DFT results

Within r2SCAN+SOC, Ag$_{6}$In (C2/m) is found to have a ΔH$_{f}$ of -0.03 eV atom⁻¹.
RbScSe2 (P-3m1) was studied in TASK, where its theoretical smallest valence-to-conduction band gap at the same k-point equals 2.836 eV.
Within DFT (r2SCAN), CsLiCu$_{2}$Br$_{4}$ (I222) (-0.5% axial strain in the [100] direction) is found to have a distance from lithium to the furthest atom in its first coordination sphere of 2.550 angstrom and a ⟨ε$_{⊥}$⟩ of 0.197 %.
Within hybrid DFT (HSE06), NiCoAl (Cmcm) is found to have a net spin moment of 0.64 Bohr magnetons per atom.